Computed values

Calculations on CeAc2N3 in Cmc21 with r2SCAN shifted to the HSE06 gap yield a computed blueshift of the absorption onset from the bandgap of 0.12 eV, an energy at which direct absorption first reaches 10 per micrometre of 1.50 eV, a direct contribution to the absorption coefficient at 589 nm of 15 per μm and an ideal solar cell efficiency for a 0.5 μm thick absorber with direct absorption only of 28.5 %.